Calculations on Er5Au2Bi intermetallic [#140] with r2SCAN yield a resistivity–mean free path product along the worst axis of 31.9 ×10⁻¹⁶ Ω m². Calculations on BaMgSe2O8 [#148] with r²SCAN + SOC yield a spin splitting of the valence band of 0.00 meV, a valence-band spin-splitting constant of 0.00 eV Å, an energy separation of the spin-split conduction bands of 0.00 meV and a coefficient α of the linear-in-k spin splitting in the conduction band of 0.00 eV Å.